When CC(O)CHC(O)O/Pt(111) is calculated with rev-vdW-DF2, the shortest interfacial C–Pt bond, adsorbate C to surface Pt is 1.97 Å, the shortest interfacial O–Pt bond, adsorbate O to surface Pt is 2.12 Å, the d$_{max}$(C-C) within the adsorbate is 1.52 Å, the longest C-O bond length in the adsorbate is 1.29 Å and the d(C–H) in the adsorbate is 1.10 Å.